DFT results

1. Ba1 Si3 Zn1 (space group I4mm): DFT-r2SCAN N(E) within ~0.2 eV of E_F 0.296 states/eV per atom, Drude ħω_p (rms average over x, y and z) 5.967 eV, in-plane Drude plasma frequency 7.124 eV, orientation-averaged ρλ product 14.07 10⁻¹⁶ Ω m², (ρλ)_ab 10.30 10⁻¹⁶ Ω m²
2. MgLaPd2Ge2 (space group P-3m1): WC N(E) within ~0.2 eV of E_F 0.552 states/eV per atom
3. CaInAuAl (space group Cmc21): DFT-r2SCAN N(E) within ~0.2 eV of E_F 0.317 states/eV per atom
4. Ag6 B1 Mg2 (space group Fm-3m), at the lattice parameters of Mg2Pt6B: DFT-PBEsol N(E) within ~0.2 eV of E_F 0.237 states/eV per atom
5. Ag2 La1 P2 Sr1 (space group P-3m1): optPBE-vdW N(E) within ~0.2 eV of E_F 0.391 states/eV per atom
6. Cu1 Ga1 Ir1 Pd1 (space group F-43m), 10 GPa: optB88-vdW N(E) within ~0.2 eV of E_F 0.348 states/eV per atom, mean carrier speed at the Fermi energy 5.702 10⁵ m/s
7. Al2 Cu1 Ga1 La1 (space group Imm2): DFT-PBEsol N(E) within ~0.2 eV of E_F 0.275 states/eV per atom, arithmetic mean of the Voigt and Reuss shear moduli 54.40 GPa, VRH Young's modulus 135.2 GPa, Drude ħω_p (rms average over x, y and z) 4.307 eV, orientation-averaged ρλ product 19.87 10⁻¹⁶ Ω m², Hill-averaged Poisson ratio 0.242
8. kotulskite (PdTe) (space group P63/mmc): DFT (LDA) N(E) within ~0.2 eV of E_F 0.495 states/eV per atom, mean carrier speed at the Fermi energy 5.971 10⁵ m/s
9. Mo5 Ta1 (space group Cmmm): DFT-PBEsol N(E) within ~0.2 eV of E_F 0.503 states/eV per atom
10. C1 Ge1 Si2 (space group P-4m2), 5 GPa: DFT-HSE06 N(E) within ~0.2 eV of E_F 0.099 states/eV per atom
11. Cu3 Li1 (space group Pm-3m), strained +1.2% in shear between [110] and [001]: LAK N(E) within ~0.2 eV of E_F 0.348 states/eV per atom, energy relative to the unstrained structure 0.221 meV atom⁻¹, shearing stress 0.552 GPa
12. NbIr (space group P4/mmm): DFT-HSE06 N(E) within ~0.2 eV of E_F 0.676 states/eV per atom, mean carrier speed at the Fermi energy 7.222 10⁵ m/s
13. Pd7 V1 (space group I4/mmm), uniaxial ε_[110] = +2%, ε_⊥ = 0: HISS N(E) within ~0.2 eV of E_F 0.397 states/eV per atom, energy relative to the unstrained structure 5.137 meV atom⁻¹, uniaxial stress (tension positive) 5.274 GPa
14. InAl2NSb2 (space group Imm2): AM05+SOC N(E) within ~0.2 eV of E_F 0.082 states/eV per atom
15. Cd1 Ti2 (space group I4/mmm): DFT-PBEsol N(E) within ~0.2 eV of E_F 0.648 states/eV per atom, mean carrier speed at the Fermi energy 2.867 10⁵ m/s
16. Pb2 Pd1 Pt2 (space group R-3m): TPSS N(E) within ~0.2 eV of E_F 0.571 states/eV per atom
17. B4 V1 Zr2 (space group Immm): HSEsol N(E) within ~0.2 eV of E_F 0.348 states/eV per atom
18. Ag1 Co2 Ni3 (space group P4/mmm): MGGAC N(E) within ~0.2 eV of E_F 0.863 states/eV per atom, spin polarization near the Fermi level -68.43 %, highest spin magnetic moment among all atomic sites 2.026 μ_B
19. Ag1 Ba1 Ge1 (space group P4/nmm): DFT-r2SCAN N(E) within ~0.2 eV of E_F 0.679 states/eV per atom, Drude ħω_p (rms average over x, y and z) 3.231 eV, in-plane Drude plasma frequency 3.902 eV, intraband plasma energy for polarisation parallel to the c axis 0.935 eV, orientation-averaged ρλ product 20.61 10⁻¹⁶ Ω m², (ρλ)_ab 14.18 10⁻¹⁶ Ω m²
20. TiS (space group P-6m2): DFT-PBEsol N(E) within ~0.2 eV of E_F 0.190 states/eV per atom, mean carrier speed at the Fermi energy 2.231 10⁵ m/s
21. Al5 N4 P1 (space group Imm2): optB88-vdW N(E) within ~0.2 eV of E_F 0.049 states/eV per atom
22. MoNiGa (space group P-62m), on the lattice of TaNiGa: DFT-r2SCAN N(E) within ~0.2 eV of E_F 1.201 states/eV per atom
23. B1 In3 N4 (space group P-43m), 6 GPa: vdW-DF3-opt2 N(E) within ~0.2 eV of E_F 0.043 states/eV per atom
24. Mo1 Ru4 Sc3 (space group P4/mmm): LAK N(E) within ~0.2 eV of E_F 0.465 states/eV per atom
25. Zr4RuCu (space group Cmmm): DFT-HSE06 N(E) within ~0.2 eV of E_F 0.505 states/eV per atom, arithmetic mean of the Voigt and Reuss shear moduli 60.35 GPa, VRH Young's modulus 157.2 GPa, Hill-averaged Poisson ratio 0.303, speed of sound (longitudinal, polycrystalline) 5.276 km s⁻¹, polycrystalline transverse sound velocity 2.805 km s⁻¹
26. S2 Sc3 (space group R-3m), strained +6.75% in shear between [11-20] and [0001]: DFT-r2SCAN N(E) within ~0.2 eV of E_F 0.871 states/eV per atom, energy relative to the unstrained structure 15.54 meV atom⁻¹, shearing stress 3.599 GPa
27. Cu1 Ga1 N1 Sr1 (space group P4/nmm): DFT (LDA) (remark: doubtful) N(E) within ~0.2 eV of E_F 0.290 states/eV per atom
28. CdCuOS (space group P4/nmm): r2SCAN+SOC N(E) within ~0.2 eV of E_F 0.244 states/eV per atom
29. PtSi2 (space group Pnnm): DFT-r2SCAN N(E) within ~0.2 eV of E_F 0.312 states/eV per atom
30. Cr2 Tl1 (space group I4/mmm): mBEEF N(E) within ~0.2 eV of E_F 0.708 states/eV per atom, mean carrier speed at the Fermi energy 3.926 10⁵ m/s
31. Ge2 Mo1 Ni1 (space group P4mm): DFT (LDA) N(E) within ~0.2 eV of E_F 0.628 states/eV per atom, mean carrier speed at the Fermi energy 3.760 10⁵ m/s
32. Cr2 Ti1 (space group Fd-3m): OFR2 N(E) within ~0.2 eV of E_F 0.523 states/eV per atom